Computed values

| Compound | Space group | Method | Bulk modulus [GPa] |
|---|---|---|---|
| Ru2Si4TiV | P4/mmm | PBEsol | 209 |